interstitial B at the (101) twin boundary in MnP-type NiSi, 0.99 solute atoms per nm² by r²SCAN + Landauer transport (remark: this method missed its lab check on pure metals' clean boundaries; a lower structure may exist; may not be converged) => solute-induced increase in specific grain boundary resistance -0.22 fΩ m², area-specific resistance 1.46 fΩ m², electron reflection coefficient R (mean) 47.6 %, ballistic Landauer conductance per unit area 0.3266 ×10¹⁵ S/m²
C solute at the Σ5(001) twist GB in bcc Mo, interstitial dopant, areal concentration 1.01×10¹⁸ m⁻² by r²SCAN + Landauer transport (remark: this method missed its lab check on pure metals' clean boundaries; may not be converged) => solute-induced increase in specific grain boundary resistance 0.030 fΩ m², area-specific resistance 1.15 fΩ m², electron reflection coefficient R (mean) 58.7 %, ballistic Landauer conductance per unit area 0.5113 ×10¹⁵ S/m²
C at the 70° (10 $\bar{6}$ $\bar{4}$ 1)/(8 $\bar{6}$ $\bar{2}$ $\bar{9}$) asymmetric GB in hcp Ru, minimum-energy arrangement found, solute density 3.97 atoms nm⁻² by PBEsol + Landauer transport (remark: the same calculation in r2SCAN missed its lab check on pure metals' clean boundaries; the solute changed the boundary's structure) => solute-induced increase in specific grain boundary resistance 0.017 fΩ m², area-specific resistance 0.780 fΩ m², mean electron reflectivity seen from the (10 $\bar{6}$ $\bar{4}$ 1) grain 52.1 %, mean electron reflectivity seen from the (8 $\bar{6}$ $\bar{2}$ $\bar{9}$) grain 57.9 %, ballistic Landauer conductance per unit area 0.7061 ×10¹⁵ S/m²
zinc replacing aluminum at a Σ5 (310)[001] symmetrical tilt boundary in CsCl-structured RuAl, 1.18 at/nm² of solute by r²SCAN + Landauer transport (remark: this method missed its lab check on pure metals' clean boundaries; may not be converged) => solute-induced increase in specific grain boundary resistance 0.050 fΩ m², area-specific resistance 2.44 fΩ m², electron reflection coefficient R (mean) 76.1 %, ballistic Landauer conductance per unit area 0.3119 ×10¹⁵ S/m²
O interstitial at the Σ9 (221)[1$\bar{1}$0] symmetric tilt GB of NiAl (CsCl structure), 4.06 at/nm² of solute by LAK + Landauer transport (remark: the same calculation in r2SCAN missed its lab check on pure metals' clean boundaries; a lower structure may exist; may not be converged) => solute-induced increase in specific grain boundary resistance 0.020 fΩ m², area-specific resistance 1.20 fΩ m², electron reflection coefficient R (mean) 55.9 %, ballistic Landauer conductance per unit area 0.4669 ×10¹⁵ S/m²
P at the Σ5 (310)[001] symmetric tilt grain boundary in fcc Ir, interstitial, 1.07 solute atoms per nm² by LAK + Landauer transport (remark: the same calculation in r2SCAN missed its lab check on pure metals' clean boundaries; may not be converged) => solute-induced increase in specific grain boundary resistance -0.007 fΩ m², area-specific resistance 0.813 fΩ m², electron reflection coefficient R (mean) 62.1 %, ballistic Landauer conductance per unit area 0.7634 ×10¹⁵ S/m²
N at the asymmetric 52.2° grain boundary (3 $\bar{4}$ 0)/(2 $\bar{1}$1 10) (Σ75) in fcc Cu, minimum-energy arrangement found, solute density 4.17 atoms nm⁻² by LAK + Landauer transport (remark: the same calculation in r2SCAN missed its lab check on pure metals' clean boundaries; the solute changed the boundary's structure) => solute-induced increase in specific grain boundary resistance 0.528 fΩ m², area-specific resistance 0.730 fΩ m², electron reflection coefficient R (mean) 46.0 %, ballistic Landauer conductance per unit area 0.6300 ×10¹⁵ S/m²
Ag in the Σ = 5 (210) symmetric tilt boundary of fcc Rh, tilt axis [001], substitutional solute on the Rh site, 3.1 atoms nm⁻² by r²SCAN + Landauer transport (remark: this method missed its lab check on pure metals' clean boundaries; may not be converged) => solute-induced increase in specific grain boundary resistance 0.102 fΩ m², area-specific resistance 0.411 fΩ m², electron reflection coefficient R (mean) 49.2 %, ballistic Landauer conductance per unit area 1.197 ×10¹⁵ S/m²
asymmetric Σ17 (1 $\bar{5}$ 5)/($\bar{7}$ $\bar{1}$ 1) boundary between fluorite CoSi$_{2}$ grains misoriented by 61.9° with oxygen in interstitial boundary sites, stability rank 55 (of 77 sites, from the most stable down) by ML interatomic potential, 0.99 solute atoms per nm² of area by PBEsol + Landauer transport (remark: the same calculation in r2SCAN missed its lab check on pure metals' clean boundaries; may depend on the cell's size; without spin, though a magnetic state lies lower; may not be converged) => solute-induced increase in specific grain boundary resistance 0.3 fΩ m², area-specific resistance 3.16 fΩ m², mean electron reflectivity seen from the (1 $\bar{5}$ 5) grain 71.8 %, mean electron reflectivity seen from the ($\bar{7}$ $\bar{1}$ 1) grain 71.6 %, ballistic Landauer conductance per unit area 0.2271 ×10¹⁵ S/m²
substitutional S on Al sites at the θ-CuAl$_{2}$ (101)[010] symmetric tilt boundary, 4.34 at/nm² of solute by r²SCAN + Landauer transport (remark: this method missed its lab check on pure metals' clean boundaries; a lower structure of the clean boundary exists; may not be converged) => solute-induced increase in specific grain boundary resistance 0.762 fΩ m², area-specific resistance 1.43 fΩ m², electron reflection coefficient R (mean) 58.3 %, ballistic Landauer conductance per unit area 0.4075 ×10¹⁵ S/m²
P substituting for Sc at the Σ5 (310)[001] symmetric tilt grain boundary in L12 Al$_{3}$Sc, 1.89 at/nm² of solute by PBEsol + Landauer transport (remark: the same calculation in r2SCAN missed its lab check on pure metals' clean boundaries; may not be converged) => solute-induced increase in specific grain boundary resistance 0.41 fΩ m², area-specific resistance 2.17 fΩ m², electron reflection coefficient R (mean) 55.8 %, ballistic Landauer conductance per unit area 0.2568 ×10¹⁵ S/m²